Calculated properties

Crystal & Symmetry & System & Method & Result \\
\hline
LiCuAl2S4 & Pc & - & r²SCAN & electron DOS mass 0.30 m₀; valence-band DOS effective mass 8.03 m₀; smallest vertical gap to the next band up among states near the conduction band edge 0.52 eV; electron effective mass in the lightest direction 0.25 m₀; heaviest principal electron mass 0.35 m₀; splitting between the spin-up and spin-down conduction band minima 0.00 eV \\
Na2AgSbO4 & P2/c & - & GGA-PBEsol & ρ_calc 5.42 g/cc; E_compound − E_competing phases 18 meV atom⁻¹ \\
CoCu4Ge & P2_1/m & - & r²SCAN & maximum on-site magnetic moment 1.41 μ_B; magnetic polarization J 0.00 T; magnitude of the spin polarization at the Fermi level 0.00 %; energy by which FM order is favored over the best competing order -19 meV per magnetic atom \\
wurtzite BeTe & P6_3mc & - & r²SCAN+rVV10 & average volume per atom 22.4 Å^3/atom \\
ScCoGe & Pnma & - & HSE & ρ_calc 5.97 g/cc; E_compound − E_competing phases 52 meV atom⁻¹ \\
Zn8Se3S5 & I-43m & - & r²SCAN+rVV10 & average volume per atom 20.4 Å^3/atom \\
Na2Te & P6_3/mmc & - & HSE06+D3 & computed VBM–CBM gap 2.56 eV \\
MgSn3O7(-143) surface & P-1 & - & r²SCAN & surface energy 1.40 J/m^2 \\
CsY3Zr5N9 & P63mc & - & r²SCAN+rVV10 & average volume per atom 13.9 Å^3/atom \\
Li2Ni23O24 & P2/m & - & r²SCANh & ρ_calc 6.63 g/cc; E_compound − E_competing phases 32 meV atom⁻¹ \\
Ba2ScIrO3 & Cmcm & (130) surface & r²SCAN & surface energy 0.75 J/m^2 \\
CsBaBiTeO6 & F-43m & - & r²SCAN & average volume per atom 15.8 Å^3/atom \\
Li2CdAs4O12 & R-3 & - & r²SCAN+rVV10 & average volume per atom 10.2 Å^3/atom \\
BaInI3 & Pnma & - & r²SCAN & magnetization M 0.00 μ_B/atom \\
Na3As & P6_3cm & start: r²SCAN & G0W0@r²SCAN & minimum direct band gap Eg (G0W0 on r2SCAN) 1.18 eV; Eg,dir − Eg (G0W0 on r2SCAN) 0.00 eV \\
Mn2SnO6 & P-31m & - & HSE & computed minimum direct band gap 3.20 eV \\
Pb2Sc14N10S3 & P-6m2 & - & r²SCAN & magnetization M 0.00 μ_B/atom \\
NaB4P5 & P-4m2 & - & r²SCAN & ρ_calc 2.69 g/cc; E_compound − E_competing phases 58 meV atom⁻¹; cohesive energy of the solid 4.70 eV atom⁻¹ \\
Sc2MoSi2 & P4/mbm & - & r²SCAN & shear modulus μ 94 GPa; elastic modulus 229 GPa \\
Ag3Nb4S8 & P6_3mc & - & HSE & computed VBM–CBM gap 0.00 eV \\
beta-Mn-type Mo3Al2C & - & - & HSE & ρ_calc 7.42 g/cc; E_compound − E_competing phases 88 meV atom⁻¹ \\
LiLuMgN2 & P3m1 & - & r²SCAN & shear modulus μ 111 GPa; elastic modulus 264 GPa \\
TiFe2Ni8Ga4Ge & P4/mmm & - & r²SCAN & bulk modulus B0 183 GPa \\
Sr9Bi2Te6 & Cmc2_1 & - & HSE & computed minimum direct band gap 1.13 eV; computed E_gap with SO coupling 0.90 eV \\
Sc2Ta2W3Re2(10-10) surface & P-3m1 & - & r²SCAN+rVV10 & surface energy 2.83 J/m^2 \\
InGa3As4 & P-43m & - & r²SCAN & average volume per atom 24.1 Å^3/atom \\
PtAl7F24 & P-1 & - & r²SCAN & computed VBM–CBM gap 1.39 eV \\
HgZn3Te4 & I-42m & - & HSE06 with spin-orbit coupling & computed VBM–CBM gap 1.33 eV \\
Zn3GeTe5(111) surface & P1 & - & r²SCAN+rVV10 & surface energy 0.42 J/m^2 \\
RaPd5 & P6/mmm & - & GGA-PBEsol & ρ_calc 10.99 g/cc; E_compound − E_competing phases -4 meV atom⁻¹; DOS(EF) 0.98 per eV per atom \\
Ti2SiO5 & I4_1/amd & - & r²SCAN+U & bulk modulus B0 191 GPa \\
Bi6Zr5Se16 & C2/m & - & rev-vdW-DF2 & average volume per atom 26.3 Å^3/atom \\